Calculated properties

Lu2Si2O7 (C2/m), (110) surface, ending in 2 O over Lu, from the bulk band edges
functional: hybrid DFT (HSE06)
EA: 1.67 eV

Li8PbO6 (R-3, rhombohedral), (2-1-13) slab, top layer Li, then Li, Li and 2 O, from the bulk band edges
functional: hybrid DFT (HSE06)
EA: 1.60 eV